DFT results

| Compound | Space group | Functional | Bulk modulus B [GPa] |
|---|---|---|---|
| WCu4Al3 | P4/mmm | EAM (force field) | 109 |